{"formula": "InGaZnO4 with an amorphous structure", "case": "O atom (neighbours Ga at 1.90 Å (which has 5 O), Ga at 1.91 Å (5 O), In at 2.16 Å (6 O), In at 2.26 Å (6 O)), pristine structure from quench run 8, 1 eV line broadening, absolute energy scale set by the measured peak of ZnO", "xc": "LAK with a full core hole on r²SCAN geometries", "remark": "such values missed their lab check; a learned potential made the glass", "O K-edge absorption onset at a cross section of 0.25 Mb [eV]": 532.43, "absorption-weighted mean photon energy ⟨E⟩ at the O K edge from 528 to 548 eV [eV]": 539.18, "O K-edge XAS peak position (1st of 2 peaks) [eV]": 534.2, "O K-edge photoabsorption peak location (no. 2 of 2) [eV]": 540.7}